DFT results

| crystal | symmetry | system | method | remark | result |
|---|---|---|---|---|---|
| Hf₃Zr₂CN₄ | C2/m | W-on-Zr substitution, 1 in 6 | HSE06 | - | density of states within about 0.4 eV of the Fermi energy 0.261 states/eV per atom |
| Mo₃MnRu₂ | P4/mmm | - | r2SCAN | - | density of states within about 0.4 eV of the Fermi energy 0.844 states/eV per atom; spin polarization near the Fermi level 0.31 %; maximum local spin moment 3.431 Bohr magnetons |
| SrMg₂PtIn | I4mm | Hg-on-In substitution, 1 in 5 | TM | - | density of states within about 0.4 eV of the Fermi energy 0.521 states/eV per atom |
| Ca₃CuN₂O | P4/mmm | - | LDA | - | density of states within about 0.4 eV of the Fermi energy 0.441 states/eV per atom |
| rock-salt NbC | Fm-3m | - | PBEsol+SOC | - | density of states within about 0.4 eV of the Fermi energy 0.365 states/eV per atom |
| BaAuIn₂Si | I4mm | neutral Si-on-Au antisite defect, 25-atom cell | r2SCAN | - | density of states within about 0.4 eV of the Fermi energy 0.307 states/eV per atom |
| Ca₂PdAu | P4/mmm | - | HSE06 | - | density of states within about 0.4 eV of the Fermi energy 0.379 states/eV per atom |
| MgMnIn₄S₈ | R3m | - | HSE06 | not the ground state | density of states within about 0.4 eV of the Fermi energy 0.004 states/eV per atom; maximum local spin moment 4.557 Bohr magnetons |
| PtAgF₆ | R3̄ | neutral Ag-on-Pt antisite defect, 32-atom cell | r2SCAN+SOC | - | density of states within about 0.4 eV of the Fermi energy 0.471 states/eV per atom |
| Pt₂AgGa₂ | P4/mbm | neutral Pt-on-Ag antisite defect, 30-atom cell | r2SCAN+SOC | - | density of states within about 0.4 eV of the Fermi energy 0.221 states/eV per atom |
| TiVW4N6 | Pm | S substituting for N (site 4 of 6), 1 in 12 | r2SCAN | - | density of states within about 0.4 eV of the Fermi energy 0.450 states/eV per atom |
| TiPtCuAl | F4̄3m | neutral Ti-on-Pt antisite defect, 32-atom cell | HSE06 | - | density of states within about 0.4 eV of the Fermi energy 0.498 states/eV per atom |
| Cr₄BiSe₈ | R3̄m | - | PBEsol | - | density of states within about 0.4 eV of the Fermi energy 0.460 states/eV per atom; spin polarization near the Fermi level 88.06 %; maximum local spin moment 2.972 Bohr magnetons |
| Au₇Ag₅ | C2/m | - | r2SCAN | - | density of states within about 0.4 eV of the Fermi energy 0.258 states/eV per atom |
| MgTi₃Co₄ | R3̄m | neutral Ti-on-Mg antisite defect, 32-atom cell | r2SCAN | - | density of states within about 0.4 eV of the Fermi energy 0.410 states/eV per atom; spin polarization near the Fermi level 73.87 %; total magnetic moment per cell 10.08 Bohr magnetons; maximum local spin moment 1.233 Bohr magnetons |
| ZrAg₂ | I4/mmm | - | PBEsol | - | density of states within about 0.4 eV of the Fermi energy 0.527 states/eV per atom |
| Mo₂Si₃C₅ | Cm | - | r2SCAN | - | density of states within about 0.4 eV of the Fermi energy 0.300 states/eV per atom |
| Y2Mg3Si2 | P-1 | - | r2SCAN+D3(BJ)-ATM | - | density of states within about 0.4 eV of the Fermi energy 0.447 states/eV per atom |
| Mg2Sc2Pd5Pt7 | I-42m | - | MS1 | - | density of states within about 0.4 eV of the Fermi energy 0.754 states/eV per atom |
| A15 Mo₃Ge | - | W-on-Mo substitution, 4.17% W | PBEsol | - | density of states within about 0.4 eV of the Fermi energy 0.504 states/eV per atom |
| WTi₂VC₄ | P1̄ | - | PBEsol | - | density of states within about 0.4 eV of the Fermi energy 0.374 states/eV per atom |
| HfTi3Nb2N6 | P4/mmm | Zr substituting for Hf, 1 in 4 | r2SCAN | - | density of states within about 0.4 eV of the Fermi energy 0.412 states/eV per atom |
| BaLaSi₂ | P2₁/m | - | PBEsol | - | density of states within about 0.4 eV of the Fermi energy 0.669 states/eV per atom |
| Ti₃CrAl₂C₂ | P3m1 | neutral missing Al atom (next to 6 Al, 3 Cr and 3 Ti), 32-atom cell | PBEsol | - | density of states within about 0.4 eV of the Fermi energy 0.600 states/eV per atom; spin polarization near the Fermi level 1.33 %; total magnetic moment per cell 0.636 Bohr magnetons; maximum local spin moment 0.185 Bohr magnetons |